DFT-PBEsol gives ScPb<sub>3</sub>Se<sub>4</sub> (Pm-3m, cubic) (remark: doubtful) a density of states within about 0.4 eV of the Fermi energy of 0.501 states/eV per atom.
DFT-r2SCAN predicts that La<sub>3</sub>Zn<sub>2</sub>Ag (P-3m1, trigonal) has a density of states within about 0.4 eV of the Fermi energy of 0.945 states/eV per atom and a LaZn–LaAg mixing energy (Pm-3m endmembers as reference) of 7.807 meV atom⁻¹.
DFT-PBEsol gives Mg<sub>2</sub>AgPdSb<sub>2</sub> (P-4m2, tetragonal) (remark: doubtful) a density of states within about 0.4 eV of the Fermi energy of 0.316 states/eV per atom.
RPBE gives MgCd<sub>5</sub> (P-62m, hexagonal) (remark: doubtful: it relaxed to a cell whose proportions differ from the given one's by over 8%) a density of states within about 0.4 eV of the Fermi energy of 0.314 states/eV per atom.
DFT-PBEsol gives LaLu3S4 (Pm-3m) a density of states within about 0.4 eV of the Fermi energy of 0.435 states/eV per atom, a Voigt–Reuss–Hill shear modulus of 42.58 GPa, a Young's modulus E in the Hill approximation of 112.5 GPa, a highest Γ-point phonon frequency of the simulation cell of 360.6 1/cm, a LaS–LuS mixing energy (Fm-3m endmembers as reference) of 81.53 meV atom⁻¹ and a polycrystalline Poisson's ratio ν (Hill average) of 0.321.
DFT-PBEsol gives simple cubic Bi (Pm-3m, cubic) (remark: doubtful) a density of states within about 0.4 eV of the Fermi energy of 0.608 states/eV per atom and a ΔE (vs. R-3m phase) of 37.37 meV atom⁻¹.
DFT-PBE gives AlB2-type NbB<sub>2</sub> (remark: doubtful) a density of states within about 0.4 eV of the Fermi energy of 0.322 states/eV per atom.
DFT-r2SCAN predicts that rock-salt HfC has a density of states within about 0.4 eV of the Fermi energy of 0.128 states/eV per atom, a direction-averaged Drude plasma frequency of 3.672 eV and a direction-averaged ρλ of 27.96 10⁻¹⁶ Ω m².
DFT (LDA) predicts that Al<sub>2</sub>AsN (P-4m2, tetragonal) has a density of states within about 0.4 eV of the Fermi energy of 0.197 states/eV per atom and an AlAs–AlN mixing energy (F-43m endmembers as reference) of 363.4 meV atom⁻¹.
DFT-r2SCAN predicts that Y2HfB6 (R-3m) has a density of states within about 0.4 eV of the Fermi energy of 0.245 states/eV per atom.
LAK predicts that YTl (R-3m, rhombohedral) has a density of states within about 0.4 eV of the Fermi energy of 0.561 states/eV per atom.
rSCAN gives L12 TaRh<sub>3</sub> a density of states within about 0.4 eV of the Fermi energy of 0.547 states/eV per atom.